{"compound": "wurtzite gallium nitride", "space_group": "P6_3mc", "system": "Li interstitial defect, charge +1, C3v symmetry", "method": "PBEsol at r2SCAN's lattice", "mean Li–N distance (defect Li to 3 N neighbours) [angstrom]": 1.950}
{"compound": "alpha-quartz GeO2", "space_group": "P3121", "system": "vacancy of O, net spin 0 μB at charge +2 and 1 μB at charge +1", "method": "DFT-r2SCAN", "remark": "one charge is never the lowest (negative U)", "mass-weighted atomic displacement between the relaxed +2 and +1 charge states [amu^½ Å]": 12.52, "largest atomic displacement between the +2 and +1 charge states [angstrom]": 1.28}
{"compound": "wurtzite AlN with 8.33% Li and 16.7% Si on the cation sublattice", "system": "stress-free, one quasi-random Al36Si8Li4N48 cell, uniform polarization reversal through the layered hexagonal structure", "method": "DFT-PBEsol", "remark": "not checked against measurements", "energy barrier to polarisation reversal, ΔEb [meV per formula unit]": 219.0, "end-point energy difference of the switching path (final minus initial) at fixed dopant arrangement [meV per formula unit]": -2.8, "Ps along c (ΔP/2) [μC cm⁻²]": 138.5}
{"compound": "2H-aluminum nitride", "system": "complex formed by a Ti-on-Al substitution and a Zr-on-Al substitution, charge 0, spin 1, about Cs symmetry, nucleus: Zr with 5 N at 2.03 to 2.70 Å, part of the defect, 2.81 Å from the atom with the most spin", "method": "r2SCAN on HSE06 geometries", "remark": "the ground state is unsure", "site spin magnetisation (Voronoi-cell integration) [electrons]": 0.432}